When Ba2 La1 S3 (P-3m1) (on the lattice of Ca2LaS3) is calculated with PET-OMat-S (machine-learned potential) (remark: without LO-TO splitting), the highest phonon wavenumber at q = 0 (without LO–TO splitting) is 308 cm⁻¹.
We ran HSE06 on δ′-Ti2N (I41/amd) (+1% biaxial strain in the (001) plane) and found that its lowest optical-branch frequency at the BZ center (negative for an imaginary mode) is 225.4 cm⁻¹.
We ran r2SCAN on Ga2 In5 P7 (I-4m2) (on the lattice of In5Ga2As7) (remark: without LO-TO splitting) and found that its highest phonon wavenumber at q = 0 (without LO–TO splitting) is 317 cm⁻¹.
When Mg6Ga3Si2Ge (C2) (-1.6% biaxial strain in the (001) plane) is calculated with r2SCAN, the a-axis length is 8.755 Å, the unit-cell parameter b is 9.404 Å, the cell length c is 5.744 Å, the density ρ is 3.539 g/cm³, the ⟨d<sub>NN</sub>⟩ is 2.562 Å and the shortest bond length from Mg to its first coordination sphere is 2.655 Å.